r2SCAN gives AuPdSn (space group Pmn2_1, no. 31) (lattice fixed to that of AuInSn) a density of electronic states g(E) within roughly 0.4 eV on either side of the Fermi level of 0.494 states/eV per atom, a direction-averaged Drude plasma frequency of 4.606 eV and a bulk resistivity × MFP, directional mean of 15.30 10⁻¹⁶ Ω m². optB88-vdW predicts that TiTa2Nb3N6 (space group P3m1) has a density of electronic states g(E) within roughly 0.4 eV on either side of the Fermi level of 0.311 states/eV per atom. LDA gives CuO (space group P3m1, no. 156) a density of electronic states g(E) within roughly 0.4 eV on either side of the Fermi level of 1.110 states/eV per atom. PBEsol predicts that AgNi2Ga (space group P4/mmm, no. 123) has a density of electronic states g(E) within roughly 0.4 eV on either side of the Fermi level of 0.532 states/eV per atom and a highest zone-center phonon frequency of the computed cell of 273.0 1/cm. TM predicts that L10 MnPd (space group P4/mmm) (-1.5% uniaxial strain along [110]) has a density of electronic states g(E) within roughly 0.4 eV on either side of the Fermi level of 0.525 states/eV per atom, a largest local spin magnetic moment μ_spin of 3.883 μ_B, an energy relative to the unstrained structure of 1.896 meV per atom and a uniaxial stress (+ tensile, − compressive) of -2.865 GPa. Measurements on unstrained MnPd (CuAuI type, P4/mmm) find an ordered moment of 4.4 μB (for Mn, 298 K, neutron diffraction). r2SCAN predicts that Lu2SbTe (space group C2/m, no. 12) has a density of electronic states g(E) within roughly 0.4 eV on either side of the Fermi level of 0.370 states/eV per atom and a highest zone-center phonon frequency of the computed cell of 163.0 1/cm. r2SCAN gives Ta3TiC2 (space group P-3m1, no. 164) a density of electronic states g(E) within roughly 0.4 eV on either side of the Fermi level of 0.531 states/eV per atom, a highest zone-center phonon frequency of the computed cell of 698.0 1/cm and an alloy formation enthalpy from the P-3m1 parent compounds Ti2C and Ta2C of -4.272 meV per atom. optB88-vdW gives Pt2Pd2Mg (space group Immm, no. 71) a density of electronic states g(E) within roughly 0.4 eV on either side of the Fermi level of 0.956 states/eV per atom.